DFT results

1. MgO (magnesium monoxide), titanium-vacancy pair (Ti_Mg–V_Mg), charge +1, spin 1/2, about Cs symmetry, nucleus: O with 5 Mg at 2.12 to 2.23 Å, with the most spin: r2SCAN on HSE06 geometries (remark: HSE06, which gave the structure, may spread the hole too far) ¹⁷O NQCC -10.8 MHz, Voronoi spin population of the atom 0.595 electrons
2. monoclinic hafnium(IV) oxide (space group P2₁/c), lead substituting for hafnium (Pb_Hf), charge +1, spin 1/2, about C1 symmetry, nucleus: O with 3 Hf at 2.05 to 2.13 Å, 2.66 Å from the atom with the most spin: DD-PBE0 on HSE06 geometries (remark: the sign means little, as η is near 1) ¹⁷O NQCC 0.56 MHz
3. HfZrO4 (space group Pc), W on Hf's site next to interstitial O, polar orthorhombic phase, Hf and Zr in alternate (001) planes, charge -1, spin 1/2, about C1 symmetry, nucleus: O with 1 W at 2.10 Å, 2 Zr at 2.22 to 2.38 Å and 1 Hf at 2.31 Å, 2.1 Å from the atom with the most spin: DD-PBE0 on HSE06 geometries (remark: the sign means little, as η is near 1) ¹⁷O NQCC 1.60 MHz
4. HfSiO₄ (hafnium(IV) silicate) (space group I4₁/amd), aluminum-fluorine pair (Al_Si–F_O), charge -1, spin 1/2, about Cs symmetry, nucleus: O with 1 Si at 1.60 Å and 2 Hf at 2.18 to 2.19 Å, 2.18 Å from the atom with the most spin, mean of 2 alike: HSE06 (remark: this charge is never the stable one; the sign means little, as η is near 1) ¹⁷O NQCC 2.74 MHz, nuclear quadrupole coupling asymmetry η 0.99
5. bixbyite yttrium sesquioxide, calcium-nitrogen pair (Ca_Y–N_O), charge +2, spin 1, on the Y site with 6 O at a mean 2.28 Å, about C1 symmetry, nucleus: O with 4 Y at 2.28 to 2.31 Å, 2.89 Å from the atom with the most spin: r2SCAN on HSE06 geometries ¹⁷O NQCC 1.04 MHz, Voronoi spin population of the atom 0.029 electrons
6. α-aluminum(III) oxide, yttrium-zinc pair (Y_Al–Zn_Al), charge 0, spin 1/2, about C1 symmetry, nucleus: O with 2 Al at 1.83 to 1.90 Å, 1 Zn at 2.05 Å and 1 Y at 2.10 Å, 2.3 Å from the atom with the most spin: r2SCAN on HSE06 geometries ¹⁷O NQCC 3.57 MHz, Voronoi spin population of the atom 0.185 electrons
7. sinoite (disilicon dinitride oxide), scandium substituting for silicon (Sc_Si), charge 0, spin 1/2, about C1 symmetry, nucleus: O with 2 Si at 1.62 to 1.64 Å, 2.7 Å from the atom with the most spin: r2SCAN on HSE06 geometries ¹⁷O NQCC -5.17 MHz, Voronoi spin population of the atom 0.032 electrons
8. rutile germanium(IV) oxide (space group P4₂/mnm), copper substituting for germanium (Cu_Ge), charge 0, spin 3/2, about Cs symmetry, nucleus: O with 2 Ge at 1.84 to 1.86 Å and 1 Cu at 1.93 Å, 1.93 Å from the atom with the most spin: r2SCAN on HSE06 geometries ¹⁷O NQCC 7.74 MHz, Voronoi spin population of the atom 0.165 electrons
9. monoclinic zirconium(IV) oxide (space group P2₁/c), aluminum-silicon pair (Al_Zr–Si_Zr), charge 0, spin 1/2, about C1 symmetry, nucleus: O with 4 Zr at 2.14 to 2.36 Å, 2.51 Å from the atom with the most spin: r2SCAN on HSE06 geometries (remark: a lower, rearranged state exists) ¹⁷O NQCC -0.88 MHz, Voronoi spin population of the atom 0.043 electrons
10. alpha-quartz SiO2 (space group P3221), Zr on Si's site next to interstitial O, charge -1, spin 1/2, about C1 symmetry, nucleus: O with 2 Si at 1.59 to 1.62 Å, 2.57 Å from the atom with the most spin: r2SCAN on HSE06 geometries ¹⁷O NQCC -5.32 MHz, Voronoi spin population of the atom 0.021 electrons
11. InGaZnO₄ (indium gallium zinc oxide) (space group P2/m), nitrogen-nitrogen pair (N_O–N_O), Ga and Zn ordered in rows, charge +2, spin 1, on the O site with 2 Ga and 2 Zn at a mean 1.99 Å and the O site with 3 In and 1 Zn at a mean 2.12 Å, about C1 symmetry, nucleus: O with 2 Ga at 1.85 to 2.13 Å and 2 Zn at 2.03 to 2.04 Å, 4.04 Å from the atom with the most spin: r2SCAN on HSE06 geometries (remark: the ground state is unsure) ¹⁷O NQCC -2.66 MHz, Voronoi spin population of the atom 0.014 electrons
12. antiferrodistortive strontium titanium trioxide, rhenium substituting for titanium (Re_Ti), charge +2, spin 1/2, about C1 symmetry, nucleus: O with 1 Re at 1.95 Å, 1 Ti at 2.02 Å and 2 Sr at 2.72 to 2.74 Å, 1.95 Å from the atom with the most spin: r2SCAN on HSE06 geometries (remark: some of the distortion may be the host's own) ¹⁷O NQCC -2.73 MHz, Voronoi spin population of the atom 0.067 electrons
13. rutile tin(IV) oxide (space group P4₂/mnm), gallium-nitrogen pair (Ga_Sn–N_O), charge -1, spin 1/2, about C2v symmetry, nucleus: O with 2 Sn at 2.03 to 2.04 Å and 1 Ga at 2.04 Å, 2.85 Å from the atom with the most spin, mean of 4 alike: r2SCAN on HSE06 geometries ¹⁷O NQCC 6.13 MHz, Voronoi spin population of the atom 0.010 electrons
14. hexagonal La2O3 (space group P-3m1), Si on La's site next to a vacancy of La, charge -1, spin 1/2, about C1 symmetry, nucleus: O with 1 O at 2.40 Å and 4 La at 2.48 to 3.04 Å, with the most spin: r2SCAN on HSE06 geometries (remark: this charge is never the stable one) ¹⁷O NQCC -12.0 MHz, Voronoi spin population of the atom 0.705 electrons
15. β-Ga2O3 (space group C2/m), S on O's site next to a vacancy of Ga, charge 0, spin 1/2, on the Ga site with 4 O at a mean 1.84 Å and the O site with 3 Ga at a mean 1.87 Å, about C1 symmetry, nucleus: O with 1 S at 1.60 Å and 1 Ga at 2.02 Å, 1.6 Å from the atom with the most spin: r2SCAN on HSE06 geometries (remark: a lower, rearranged state exists) ¹⁷O NQCC -10.1 MHz, Voronoi spin population of the atom 0.116 electrons